Within ωB97M-V//r2SCAN+rVV10, CrO2Cl2 adsorbed on the α-cristobalite SiO2 (101) surface (4.9 single silanols nm⁻²) (not dissociated, surface concentration 0.61E14 cm-2) (remark: the same calculation in r2SCAN+rVV10 missed its lab check) is found to have a binding energy to the surface (negative if bound) of -0.43 eV.